Computed values

Within PBE0-D3(BJ), gaseous SeMe(OH) is found to have a Se-C bond distance, center to ligand of 1.932 Å, a Se-O bond distance, center to ligand of 1.804 Å, an IAO atomic charge at the Se centre of 0.42 e and a central-atom Se charge from Bader charge analysis of 0.57 e.

Within ωB97X-D3(BJ), gaseous SeMe⁻ (singlet, anion of: methylselenium) is found to have a d(Se–C) of 1.971 Å.

gaseous SeMeCl⁻ (doublet, anion of: chloro(methyl)selenium) was studied in ωB97X-D3(BJ), where its d(Se–C) equals 1.942 Å, its d(Se–Cl) equals 2.827 Å and its angle between the Se–C and Se–Cl bonds equals 84 degrees.

Within PBE0-D3(BJ), gaseous SeMeF is found to have a Se-C bond distance, center to ligand of 1.920 Å, a Se-F bond distance, center to ligand of 1.761 Å, an IAO atomic charge at the Se centre of 0.54 e and a central-atom Se charge from Bader charge analysis of 0.68 e.

gaseous SeMe(SMe)⁺ (doublet, cation of: (methanethiolato)(methyl)selenium) was studied in ωB97X-D3(BJ), where its Se–C interatomic distance (central atom to ligand) equals 1.935 Å, its d(Se–S) equals 2.106 Å and its angle between the Se–C and Se–S bonds equals 98 degrees.

gaseous SeMe(SMe) (name: (methanethiolato)(methyl)selenium) was studied in ωB97X-D3(BJ), where its Se–C interatomic distance (central atom to ligand) equals 1.944 Å, its d(Se–S) equals 2.166 Å and its angle between the Se–C and Se–S bonds equals 100 degrees.